Simulation summary

HSE06 run on B on Si's site with added H near the interface of SiO2 on Si(001) (model 3), 7.7 Å into the Si from interface 1 (remark: one site in one model; not checked against measurements) finished: binding energy referenced to interstitial hydrogen 8.3 Å inside the silicon (positive when bound, Fermi level at the silicon valence band edge) = 0.91 eV, BE vs. interstitial H at depth 8.3 Å in Si (E_F at Si midgap, positive = bound) = 0.91 eV, binding energy E_b vs. H_i located 8.3 Å into the Si (E_F at the Si CBM, positive = bound) = 0.17 eV